First-principles data

Formula, Case, Functional, Remark, Result
water-induced Si–O bond scission in aqueous Si(OH)F2-OSiH3 (a molecular model of SiO2), "neat H₂O, associative path, 4 added explicit H₂O", ωB97M-V/SMD//B3LYP-D4, this method missed its lab check, Gibbs free energy of the third intermediate (adduct) relative to the separated reactants at 25 °C 40.2 kJ mol⁻¹; Gibbs free energy change from the separated reactants to the product complex at 25 °C 20.9 kJ mol⁻¹
the aqueous cleavage of the Si-N bond of Si(OSiH3)(NH2)2-NHSiH3 (a cluster model of silicon oxynitride) by two HF, "3 further explicit waters, etchant at 1 mol/L, its parts already together, associative path", PBE0-D3(BJ)/SMD//B3LYP-D4, this method missed its lab check, "Gibbs free energy of the third intermediate (adduct) relative to the separated reactants at 25 °C -52.9 kJ mol⁻¹; Gibbs free energy of the fourth transition state (2 H transfers) relative to the separated reactants at 25 °C -42.8 kJ mol⁻¹; relative Gibbs energy of intermediate 4 (adduct, 25 °C, separated reactants taken as zero) -65.0 kJ mol⁻¹; Gibbs free energy of the fifth transition state (2 H transfers) relative to the separated reactants at 25 °C -49.6 kJ mol⁻¹; G_rel of the 5th intermediate (adduct, T = 25 °C, referenced to separated reactants) -78.7 kJ mol⁻¹; G(TS6, Si-N breaking) − G(separated reactants) at 25 °C -60.1 kJ mol⁻¹"